Calculated properties

Calculations on In3AlO6 in R-3 with DFT-PBEsol yield a mean atomic volume of 11.9 Å^3/atom.

With HSE06+BSE, we obtain for LaTaO<sub>4</sub> in #88 (+3.6% (001) biaxial strain) (remark: doubtful) a binding energy of the lowest zero-momentum exciton of 0.836 eV, an energy of the first bright exciton of 5.593 eV and a n<sub>BSE</sub>(589 nm) of 2.089.

In the lab, ZnSe (F-43m) at ambient pressure shows a shear modulus of 29.1 GPa and a Young's modulus of 69 GPa. With PET-OMAD-S (machine-learned potential), we obtain for wurtzite ZnSe in #186 (at p = 2 GPa) a modulus of rigidity (Hill average) of 27.83 GPa, a Hill-averaged Young's modulus of 73.90 GPa, an elastic tensor component C<sub>11</sub> of 110.8 GPa, an elastic tensor component C<sub>12</sub> of 56.95 GPa, an elastic tensor component C<sub>13</sub> of 44.06 GPa and an elastic tensor component C<sub>33</sub> of 131.6 GPa.

Calculations on MgCdSSe in P3m1 with DFT-r2SCAN (remark: without LO-TO splitting) yield a highest optical phonon frequency at Γ of 308 cm^-1.

Calculations on ordered Sc<sub>0.75</sub>Al<sub>0.25</sub>N in #221 (at p = 5 GPa) with SOGGA11 yield a mean atomic volume of 10.5 Å^3/atom.

In the lab, AgNbO3 (perovskite) shows a band gap of 2.8 eV. With DFT-r2SCAN, we obtain for AgNbO<sub>3</sub> in #167 a calculated band gap E<sub>g</sub> of 1.59 eV.

Calculations on Zr<sub>5</sub>Ta in #189 with DFT-HSE06 yield a formation enthalpy of 0.10 eV atom⁻¹.

Calculations on Ti2GeSSe5 in P3m1 with rVV10 yield a bulk modulus of 40 GPa.

With r2SCAN+D3(BJ), we obtain for ordered Ba<sub>0.5</sub>Sr<sub>0.5</sub>CaOS in #156 a formation enthalpy of -2.66 eV atom⁻¹.

With DFT-r2SCAN, we obtain for Mg<sub>2</sub>ZnC<sub>3</sub>N<sub>6</sub> in #12 an average electron effective mass of 0.95 mₑ.

Calculations on Y6InBiO2 in Fm-3m (+1% uniaxial strain along [110], other dimensions held) with DFT-r2SCAN yield a lowest zone-center optical phonon frequency (negative if imaginary) of 59.66 cm^-1.

With PET-OMAD-S (machine-learned potential), we obtain for W<sub>3</sub>V in #123 a modulus of rigidity (Hill average) of 103.4 GPa, a Hill-averaged Young's modulus of 274.8 GPa, an elastic tensor component C<sub>11</sub> of 404.0 GPa, an elastic tensor component C<sub>12</sub> of 194.5 GPa, an elastic tensor component C<sub>13</sub> of 198.1 GPa and an elastic tensor component C<sub>33</sub> of 414.2 GPa.